First-principles data

Formula  Symmetry  Theory  Formation energy [eV per atom]
Sn₄ReTa₃W₄  Amm2  PET-OMat-S (machine-learned potential)  0.07